Calculated properties

[hybrid DFT (HSE06)] CsKLi₂TiSe₄ [P2]: mass density = 3.416 g cm⁻³, mean NN distance = 2.692 Å, unit-cell parameter a = 6.241 Å, b = 6.213 Å, cell length c = 7.399 Å, lattice angle β of the conventional cell = 111.3 deg
[DFT (PBEsol)] Ca3Zn2Ga [P-3m1]: theoretical band gap = 0.00 eV
[WC] ordered In₀.₇₅Ga₀.₂₅Se₀.₇₅S₀.₂₅, two-dimensional (2D) nanosheet (remark: doubtful): E_vac − E_CBM = 4.37 eV
[DFT (r2SCAN)] Sr5NbV3O15 [P3m1] (remark: doubtful: the cell and its end members may not have kept one structure): ΔH_mix relative to Sr₅Nb₄O₁₅ (P-3m1) and Sr₅V₄O₁₅ (P-3m1) = -9.831 meV atom⁻¹
[r2SCANh] wurtz-stannite copper zinc silicon sulfide, lead-on-zinc substitution (Pb_Zn), 1 of 4 replaced: theoretical max. energy gap near E_F = 2.478 eV, theoretical occupied-unoccupied gap = 2.478 eV [experimental value: undoped Cu2ZnSiS4 (orthorhombic, wurtzite-derived, Pmn21): band gap = 3.04 eV]
[DFT (PBEsol)] HfTaVC₂ [R3m], (11-20) face, thickness t = 6.2 Å: E_vac − E_F = 3.43 eV
[r2SCAN+SOC] BiSbAs₂ [Pm], germanium-on-arsenic substitution (Ge_As) (next to 2 Bi and 4 Sb), 1 of 16 replaced (remark: doubtful: it includes the strain energy of another functional's geometry): energy of substitution = 0.41 eV
[hybrid DFT (HSE06)] RbGeO₆I [P312], neutral native rubidium interstitial (Rbᵢ), 27 atoms per supercell, pure elements as reference (remark: doubtful: it includes the strain energy of another functional's geometry): E_form = -0.09 eV
[hybrid DFT (HSE06)] ordered ZnS₀.₅Se₀.₅ [Cm], neutral native selenium interstitial (Seᵢ), 24-atom host supercell: theoretical max. energy gap near E_F = 2.277 eV, theoretical occupied-unoccupied gap = 2.277 eV
[DFT (r2SCAN)] ordered Ga₀.₈₇₅Al₀.₁₂₅As₀.₈₇₅Sb₀.₁₂₅ [R3m], neutral vacancy on the gallium sublattice (V_Ga) (site 4 of 7), 48-atom host supercell: average outward displacement of the defect's nearest neighbors = -0.171 Å, maximum host-atom displacement = 0.189 Å
[DFT (PBEsol)] Au₄AgCu₂Sn₅ [P3m1], zinc-on-gold substitution (Zn_Au) (site 2 of 4), 1 of 12 replaced: energy of substitution = 0.47 eV
[DFT (LDA)] ordered In₀.₂₅Ga₀.₇₅Te₀.₂₅Se₀.₇₅ [P3m1], neutral indium-on-tellurium antisite (In_Te), 32-atom host supercell (remark: doubtful: the moment doesn't fit the electron count, so bands are partly filled on this k-mesh): theoretical occupied-unoccupied gap = 0.000 eV
[DFT (r2SCAN)] TiNbCAs [P-3m1], (11-20) face, thickness t = 6.5 Å: DOS near E_F (about ±0.2 eV) = 0.410 states/eV per atom
[PET-OMAD-S (machine-learned potential)] V₅Al₃ [I4/mmm], (100) face, thickness t = 9.1 Å: surface energy σ = 2.04 J m-2
[DFT (LDA)] Mn₂AgAuCu₂Al₂ [P-4m2]: net spin moment = 0.88 μB/atom
[hybrid DFT (HSE06)] IrSiTe [P2₁/c], (001) face, thickness t = 11.6 Å: E_vac − E_F = 4.64 eV
[hybrid DFT (HSE06)] Zn6S2Se3Te [Cm], P substituting for Se (site 2 of 3), 1 in 9 (remark: doubtful: it includes the strain energy of another functional's geometry): energy of substitution = 2.30 eV
[DFT (PBEsol)] MgAu₂Sn [Fm-3m], (110) face, thickness t = 9.5 Å: DOS near E_F (about ±0.2 eV) = 0.349 states/eV per atom
[DFT (r2SCAN)] elpasolite K₂NaCuF₆, gold-on-copper substitution (Au_Cu), 1 of 4 replaced: M_tot per cell = 4 μ_B, largest atomic spin magnetic moment = 1.138 μ_B
[DFT (PBEsol)] Nb₇Au [P4/mmm], neutral gold-on-niobium antisite (Au_Nb) (site 2 of 3), 32-atom cell, Au-rich growth conditions: E_form = 0.27 eV
[DFT (r2SCAN)] full-Heusler ScPd₂Pb, (110) face, thickness t = 9.3 Å: E_vac − E_F = 4.00 eV
[DFT (r2SCAN)] ordered Fe₂CoSi₀.₂₅Ge₀.₇₅ [P-43m]: net spin moment = 1.46 μB/atom
[GAM] Hf₂ZrIrN [Cmcm], (110) face, thickness t = 12.4 Å: DOS near E_F (about ±0.2 eV) = 0.661 states/eV per atom
[r2SCAN+D3(BJ)] Hf3Te2Se4 [Pm]: mean atomic volume = 27.4 Å3/atom